{"formula": "magnesium orthosilicate (010)", "sg": "Fddd", "case": "4.7 Å film", "xc": "r2SCAN+D3(BJ)", "valence band maximum below the vacuum level [eV]": 7.52}
{"formula": "BaSr2O3 (100)", "sg": "Immm", "case": "5.5 Å film", "xc": "HISS", "valence band maximum below the vacuum level [eV]": 3.73}
{"formula": "AsS2", "case": "neutral S vacancy defect (v_S) (next to 2 As) in a sheet, 30-atom cell", "xc": "HISS", "remark": "doubtful", "valence band maximum below the vacuum level [eV]": 6.37}
{"formula": "Rb2NaRhCl6 (10-10)", "sg": "P-3m1", "case": "12.0 Å film", "xc": "SG4", "valence band maximum below the vacuum level [eV]": 5.03}
{"formula": "antifluorite magnesium germanide (111)", "case": "7.4 Å film", "xc": "LDA", "valence band maximum below the vacuum level [eV]": 3.45}
{"formula": "Pt2SSe3", "sg": "Pm", "case": "2D form, 2 layers", "xc": "HSE06+D3", "remark": "doubtful", "valence band maximum below the vacuum level [eV]": 5.82}
{"formula": "Na4UO5", "sg": "I4/m", "case": "(001) surface, 9.2 Å film", "xc": "HISS+SOC", "valence band maximum below the vacuum level [eV]": 5.32}
{"formula": "NaAlP2Se6", "sg": "C2", "case": "sheet, 1 layer", "xc": "rVV10", "valence band maximum below the vacuum level [eV]": 6.22}
{"formula": "PbSn2Se2Te (11-20)", "sg": "P3m1", "case": "8.6 Å film", "xc": "r2SCAN+rVV10", "valence band maximum below the vacuum level [eV]": 4.75}
{"formula": "cubic dizirconium carbide (001)", "case": "4.7 Å film", "xc": "vdW-DF3-opt1", "valence band maximum below the vacuum level [eV]": 3.75}
{"formula": "MgSc2SnO6", "sg": "P-3m1", "case": "(10-10) surface, 11.6 Å film", "xc": "r2SCAN+D3(BJ)-ATM", "valence band maximum below the vacuum level [eV]": 5.33}
{"formula": "TeO2", "sg": "Ima2", "case": "(010) surface, 13.1 Å film", "xc": "MS1", "valence band maximum below the vacuum level [eV]": 6.98}
{"formula": "Ag2GeS3 (100)", "sg": "Imm2", "case": "5.7 Å film", "xc": "WC", "valence band maximum below the vacuum level [eV]": 5.40}
{"formula": "CsTlO2 (11-20)", "sg": "R-3m", "case": "3.5 Å film", "xc": "WC", "valence band maximum below the vacuum level [eV]": 4.15}
{"formula": "β-RbCrCl3", "sg": "C2/m", "case": "(100) surface, 6.0 Å film", "xc": "r2SCAN+rVV10", "remark": "not the ground state", "valence band maximum below the vacuum level [eV]": 3.71}
{"formula": "Ca3InN3 (001)", "sg": "Cmcm", "case": "12.5 Å film", "xc": "PBEsol", "valence band maximum below the vacuum level [eV]": 3.57}
{"formula": "cesium hydride (10-10)", "sg": "P6_3/mmc", "case": "11.2 Å film", "xc": "LDA", "valence band maximum below the vacuum level [eV]": 2.06}
{"formula": "Rb2TeO2F4", "case": "(110) surface slab, about 10 Å thick ({10-10} on the underlying hexagonal axes)", "xc": "HISS", "valence band maximum below the vacuum level [eV]": 7.89}
{"formula": "AgBO2", "sg": "C2/c", "case": "(100) surface, 8.7 Å film", "xc": "TASK", "valence band maximum below the vacuum level [eV]": 6.15}
{"formula": "orthorhombic SiAs2", "sg": "Pbam", "case": "sheet, 2 layers", "xc": "LDA", "valence band maximum below the vacuum level [eV]": 5.18}
{"formula": "MgPbSe2 (100)", "sg": "C2/m", "case": "10.1 Å film", "xc": "rVV10", "valence band maximum below the vacuum level [eV]": 4.16}
{"formula": "NaBi3O4Br2", "sg": "Amm2", "case": "(110) surface, 7.8 Å film", "xc": "PBEsol", "valence band maximum below the vacuum level [eV]": 5.47}
{"formula": "GeSi5 (010)", "sg": "P2_1/m", "case": "5.8 Å film, hydrogen-capped", "xc": "LDA", "valence band maximum below the vacuum level [eV]": 4.91}
{"formula": "KF", "sg": "Pm-3m", "case": "(110) surface, 13.5 Å film", "xc": "HSE06", "valence band maximum below the vacuum level [eV]": 6.82, "experiment": "KF (Fm-3m): ionisation energy = 10.44 eV (photoelectric threshold)"}